Compound, Case, Method, Remark, Result
amorphous As2Se3, "reaction Se-Se + H2O → Se-OH + H-Se of one molecule with one Se-Se bond, at one 2.37 Å bond picked as typical, with the attacked Se bonded to 1 Se and 1 As, and the leaving Se to 1 Se and 1 As at an angle of 101° to the bond", r²SCAN+rVV10, "barely checked against measurements; a learned potential made the glass; probably about 0.2 eV too low, to judge by coupled cluster on molecules", TS energy (relative to the isolated molecule and bare glass) 1.42 eV; energy barrier relative to the most stable pre-reaction complex at the bond 1.72 eV
the reactant complex of the gas-phase protolysis TaH3Cp2 + CH3C(O)OH → TaH2(CH3C(O)O)Cp2 + H2, singlet, ωB97X-D3(BJ), -, Ta-H bond length (bond that breaks during the reaction) 1.76 Å; bond order (Mayer) of the Ta–H bond broken on going from reactants to products 0.82; H-O bond length (bond that breaks during the reaction) 0.99 Å; bond order (Mayer) of the H–O bond broken on going from reactants to products 0.88; r_Ta–O (bond formed during the reaction) 4.00 Å; Mayer bond order of the new Ta–O bond made by the reaction 0.02